Computed values

compound	space group	system	method	remark	result
Tl2BrCl	P4/mmm	-	MACE-MPA-0 (machine-learned potential)	-	V/N 37.0 Å3/atom
Sn2PbSi	P21/m	-	DFT-PBEsol	-	electronic density of states near the Fermi level (within about 0.2 eV) 0.112 states/eV per atom
molybdenum ditelluride (MoTe₂)	-	atomically thin sheet	DFT-PBE	-	electron work function 4.42 eV
1T-hafnium diselenide	-	atomically thin sheet, 1 layer	rVV10	-	electron affinity 5.03 eV
ordered Pt₃Li₃ZnSn₀.₅Ge₀.₅	#42	-	PET-OMat-S (machine-learned potential)	-	polycrystalline shear modulus in the Voigt-Reuss-Hill approximation 25.62 GPa; polycrystalline Young's modulus (Hill) 71.01 GPa; maximum zone-centre phonon frequency ω_max of the modelled cell 447.4 1/cm; alloy formation enthalpy from the Pmm2 parent compounds Pt₃Li₃ZnSn and Pt₃Li₃ZnGe 0.551 meV per atom
MoSSe	#187	As incorporated on the Se sublattice, 1 in 8	r2SCAN+rVV10	doubtful: the moment doesn't fit the electron count, so bands are partly filled on this k-mesh	total spin moment ms of the cell 0.875 μ_B; largest local spin magnetic moment μ_spin 0.128 μ_B
hexagonal divanadium nitride	-	neutral N vacancy defect (site 2 of 2), 27-atom cell	DFT-PBEsol	-	electronic density of states near the Fermi level (within about 0.4 eV) 0.697 states/eV per atom
PtPdGeSi	#26	neutral Pt on the Pd site, 32-atom cell, from the pure elements	PET-OMAD-S (machine-learned potential)	-	ΔEf -0.18 eV
hexagonal GaTe	P63/mmc	sheet, 2 layers	rev-vdW-DF2	-	mean nearest-neighbor separation 2.571 Å; distance between the outermost atomic planes 13.46 Å; average interlayer spacing 8.446 Å
MgSnBi₂ intermetallic	#160	neutral Bi vacancy defect (next to 3 Mg and 1 Sn), 28-atom cell	DFT-PBE	-	mean radial displacement of the defect's first coordination shell (positive outward) -0.415 Å; largest displacement magnitude among host-lattice atoms 0.599 Å
ordered Sc₀.₅In₀.₅N	#166	neutral Sc vacancy defect, 28-atom cell	DFT-r2SCAN	doubtful: the moment doesn't fit the electron count, so bands are partly filled on this k-mesh	total spin moment ms of the cell 2.731 μ_B; largest local spin magnetic moment μ_spin 0.212 μ_B
potassium bismuthate (KBiO₃)	#148	-	DFT-PBEsol	-	effective mass of electrons 0.48 m_e